First-principles data

compound, symmetry, system, theory, density of states N(E) averaged over approximately EF ± 0.4 eV [states/eV per atom]
ordered In0.5Ga0.5Te, No. 123, -, r2SCAN, 0.404
Ba3N, P63/mcm, "Hf substituting for Ba, 1 in 18", PBE, 0.967
W2TiSnS8, No. 12, -, r2SCAN, 0.392
WGe, No. 198, -, PBE, 0.616